Compound; System; Functional; Remark; Si 2p3/2 core-level binding energy (CLBE, from the surface's pre-adsorption vacuum level, aligned to one measured peak) [eV]; EB(Si 2p3/2) − EB(substrate Si 2p3/2) [eV]
Si(100)-(2×1):F with F–Si–Si–F dimers; "surface Si atom (bonded to H and 3 Si; 1.5 Å below the adsorbate-free surface's top heavy atom) beside reacted SiHMe3 (split into C3H9FSi (with F from the slab, with no bond to the surface) and H (on Si)), areal coverage of 0.85 per square nanometer"; HSE06 ΔSCF on r²SCAN+rVV10 geometries; "its lab check passed, but had no case like this; other products may be lower"; 105.87; 0.15